Computed values

Q: What does PBEsol+D3(BJ)+U+SOC give for Zn$_{5}$CdTe$_{6}$ in #157?
A: The calculated bandgap energy is 0.9 eV.

Q: What does MS0 give for Ga$_{5}$Al$_{2}$P$_{3}$Sb$_{4}$ in #160 (biaxially strained by +1.5% in the (0001) plane)?
A: The calculated bandgap energy is 0.0 eV.

Task: estimate the r2SCAN meta-GGA result for rhombohedral potassium niobate (remark: doubtful).
Answer: calculated bandgap energy 2.7 eV

In experiments on GaN (P63mc), the band gap is 3.39 eV (2H, 300 K).
Q: What does GGA-PBEsol give for gallium nitride (GaN)?
A: The calculated bandgap energy is 1.9 eV.

Q: What does HSE06 hybrid DFT give for P$_{2}$SSe$_{2}$ in #71?
A: The calculated bandgap energy is 0.0 eV.

Task: estimate the TPSS result for Sc$_{2}$AgSn in #225.
Answer: calculated bandgap energy 0.0 eV

Task: estimate the DFT-LDA result for PtCu2 in P-62m (on the lattice of NiCu2).
Answer: calculated bandgap energy 0.0 eV

Q: What does N12-SX give for SnGe$_{7}$Si$_{4}$ in #1?
A: The calculated bandgap energy is 1.1 eV.